Calculated properties

Calculations on CaLi2O4Ti (P3_121) with r2SCAN yield a calculated density of 2.92 g/cc, an energy above the convex hull of competing phases of 46 meV per atom and an energy of cohesion of 5.57 eV/atom.

With r2SCAN+U, we obtain for AlBMnO4 (Pnma) a calculated density of 4.00 g/cc and an energy above the convex hull of competing phases of -1 meV per atom.

Calculations on C5NTi3W3 (P6_3mc) with r2SCAN yield a calculated density of 10.55 g/cc, an energy above the convex hull of competing phases of 11 meV per atom, an energy of cohesion of 7.49 eV/atom and a density of states at the Fermi level of 0.30 per eV per atom.

With r2SCAN+rVV10, we obtain for N6Pb2Sr7V2 (C2/m) a calculated density of 5.41 g/cc, an energy above the convex hull of competing phases of 121 meV per atom, an energy of cohesion of 4.52 eV/atom and a density of states at the Fermi level of 0.28 per eV per atom.

Calculations on H3NaO4Si (P6_3) with r2SCAN+rVV10 yield a calculated density of 2.29 g/cc, an energy above the convex hull of competing phases of -3 meV per atom and an energy of cohesion of 4.63 eV/atom.

With r2SCAN, we obtain for CrN4Si2 (R3m) a calculated density of 3.88 g/cc, an energy above the convex hull of competing phases of 142 meV per atom and an energy of cohesion of 5.52 eV/atom.

Calculations on CsHf3N5Sc (R3m) with r2SCAN+rVV10 yield a calculated density of 9.58 g/cc, an energy above the convex hull of competing phases of 37 meV per atom, an energy of cohesion of 6.69 eV/atom and a density of states at the Fermi level of 0.13 per eV per atom.

Calculations on HfN4Ti4 (C2/c) with r2SCAN yield a calculated density of 7.11 g/cc, an energy above the convex hull of competing phases of 37 meV per atom, an energy of cohesion of 6.69 eV/atom and a density of states at the Fermi level of 0.33 per eV per atom.